Computed values

HSE06 run on β-Ga₂O₃ (space group C2/m), N atom occupying an O lattice site complexed with a F atom occupying an O lattice site, charge +1, spin 1/2, on the O site with 3 Ga at a mean 1.91 Å and the O site with 3 Ga at a mean 1.87 Å, about C1 symmetry, nucleus: Ga with 3 O at 1.83 to 1.86 Å and 1 N at 1.90 Å, 1.9 Å from the atom with the most spin finished: ⁶⁹Ga quadrupole coupling constant = 13.8 MHz, η_Q = 0.16, spin density integrated over the atom's Voronoi cell = -0.002 electrons, s-projected spin magnetization within the atom's PAW sphere = -0.007 electrons, integrated p spin density inside the atomic PAW sphere = -0.010 electrons, atomic d spin population ρ_d (PAW sphere) = 0.009 electrons
DD-PBE0 on HSE06 geometries run on InGaZnO₄ (space group P2/m), Zn monovacancy complexed with an Al atom occupying a Ga lattice site, Ga and Zn ordered in rows, charge -1, spin 1/2, about C1 symmetry, nucleus: Ga with 4 O at 1.83 to 1.89 Å, 2.39 Å from the atom with the most spin (remark: this charge is never the stable one) finished: ⁶⁹Ga quadrupole coupling constant = -20.3 MHz, spin density integrated over the atom's Voronoi cell = -0.005 electrons
PBEsol on HSE06 geometries run on wurtzite GaN (space group P63mc), Li on Ga's site, charge +1, spin 3/2, about Cs symmetry, nucleus: Ga with 4 N at 1.93 to 1.95 Å, 1.95 Å from the atom with the most spin (remark: a lower, rearranged state exists; the ground state is unsure) finished: ⁶⁹Ga quadrupole coupling constant = 10.5 MHz, spin density integrated over the atom's Voronoi cell = 0.000 electrons
r²SCAN on HSE06 geometries run on alpha-quartz SiO2 (space group P3221), Ga on Si's site next to interstitial H, charge -1, spin 1/2, about C1 symmetry, nucleus: Ga with 3 O at 1.82 to 1.93 Å, part of the defect and with the most spin (remark: this charge is never the stable one) finished: ⁶⁹Ga quadrupole coupling constant = 19.6 MHz, spin density integrated over the atom's Voronoi cell = 0.552 electrons